Simulation summary

* W3Ta [P4/mmm, No. 123]: r2SCAN meta-GGA unscreened Drude plasma frequency ħω_p 6.74 eV, minimum Drude plasma frequency over polarization directions 6.69 eV, −ε1/ε2 at 633 nm 0.15, solar absorptance αs (opaque) 37 %, luminous transmittance T_lum for a 10 nm thin film 21 %, spectral extent of optical hyperbolicity 0.00 eV
* InPt2Mg8 [C2/m, No. 12]: r2SCAN meta-GGA ΔEf -0.43 eV/atom